rev-vdW-DF2//r2SCAN+rVV10 run on Ge(100)(2×1) with two H atoms per dimer (one on each Ge), etch step (*Ge)2GeBr2 + Br2(g) → (*Ge)GeBr3 + *GeBr (Br2 breaking the Ge-Ge back bond; once the site has reacted with 1 HBr), lateral cell size: 1.28 nm² (remark: not checked against measurements) finished: energy of the product state with respect to the non-interacting reactants = -1.19 eV, reaction energy from separated reactants to product at the most favorable site found = -1.34 eV
r2SCAN on r2SCAN+rVV10 geometries run on compacted SiO2 glass, reaction Si-O + NH3 → Si-NH2 + H-O of one molecule with one Si-O bond, one bond selected for low ETS, r = 1.65 Å, CN(attacked Si) = 4 O, CN(leaving O) = 2 Si, θ(Si–O–Si) = 123° (remark: the same calculation in r2SCAN+rVV10 missed its lab check on reaction energies; the glass is a bond-switching model) finished: E(product) − E(empty glass) − E(free molecule) = 0.04 eV
r2SCAN+rVV10//rev-vdW-DF2 run on reaction acac* → CH3C(CH)O* + CH3CO* on Al/Cu-terminated η2-CuAl(001) (axes b < c < a), acac: acetylacetonate (remark: not checked against measurements) finished: reaction energy with each species adsorbed separately = 0.18 eV
HSE06-D3(BJ)//r2SCAN+rVV10 run on NH2/OH/NH-terminated a-Si2N2O (1.7, 3.4 and 3.4 groups/nm², respectively), etch step (*NH)(*O)Si(OH)2 + H2O(g) → (*O)Si(OH)3 + *NH2 (H2O breaking the Si-N back bond; once the site has reacted with 1 H2O), at the Si atom initially coordinated to three O at 1.62, 1.63 and 1.66 Å and one N at 1.71 Å, breaking the 1.71 Å bond, 1.18 nm² supercell (remark: not checked against measurements; its edge-sharing tetrahedra may be unusually reactive; one patch of a glass that a learned potential made; one site of one small amorphous model; the surface is metastable, as it has a lower form) finished: energy of the product state with respect to the non-interacting reactants = 0.98 eV
RPBE//r2SCAN+rVV10 run on α-AlF3(01-12) at its fivefold site, ligand transfer F* + AlCl(CH3)2 → Cl* + AlF(CH3)2, which hands Cl to a top Al atom (originally bonded to 5 F), 1.92 nm² cell (remark: not checked against measurements; the ligand ends on another atom) finished: reaction energy at infinite separation of both reactants and products = 0.21 eV
optB88-vdW//rev-vdW-DF2 run on Langmuir–Hinshelwood step Ru(OH)* + H* → Ru* + H2O* on the Al/Ru-terminated (110) face of RuAl (remark: this method puts whole depositions too far uphill) finished: reaction energy with each species adsorbed separately = 0.94 eV
r2SCAN+rVV10 run on clean AlN(10-10), etch step *AlBr + HBr(g) → *AlBr-Br + H (on 1 N), where Br is shared with Al (HBr splitting its H-Br bond; once the site has reacted with 1 HBr), lateral cell size: 0.93 nm² (remark: not checked against measurements; other bonds change too; the product isn't quite the equation's) finished: energy of the product state with respect to the non-interacting reactants = -3.08 eV
RPBE//rev-vdW-DF2 run on the reaction CH2CHCH* → C2H2* + CH2* on Al-terminated Ni2Al3(10-11) (remark: not checked against measurements) finished: reaction energy with each species adsorbed separately = -0.25 eV
RPBE//rev-vdW-DF2 run on the reaction BOC(CH3)(CHC(CH3)(O))* → acac* + B* on Ir(100), acac: acetylacetonate (remark: not checked against measurements) finished: reaction energy with each species adsorbed separately = 0.15 eV
RPBE//r2SCAN+rVV10 run on Si0.5Ge0.5(100)-(2×1), with one F on each dimer atom, etch step F(g) → F (on its neighbour Si), with none of the surface's bonds parted (the first reaction of F• near the Ge-Si back bond of (*Ge)(*Si)GeF2; once the site has reacted with 1 F2), near the site: one Si atom starts bonded to Si at 2.34, Si at 2.36, Si at 2.38, Ge at 2.40 Å, 1.22 nm² cell (remark: not checked against measurements; its electronic state is in doubt; one random arrangement of the alloy) finished: reaction energy ΔEr from the isolated reactants to the product = -2.92 eV
rev-vdW-DF2 run on TaNI3(ads) → TaNI2(ads) + I(ads) on ε-TaN(10-11) (N termination) (remark: this method puts whole depositions too far uphill) finished: reaction energy with each species adsorbed separately = -0.57 eV
HSE06-D3(BJ)//r2SCAN+rVV10 run on 4H-SiC(000-1), with one F on each top C atom, etch step (*Si)3CF + F(g) → (*Si)2CF2 + *Si• (F• breaking the C-Si back bond, from the C side), 0.98 nm² cell (remark: not checked against measurements; a ligand bridges two atoms, which the equation doesn't show; on the hexagonally stacked one of this polytype's two terraces) finished: reaction energy ΔEr from the isolated reactants to the product = 0.07 eV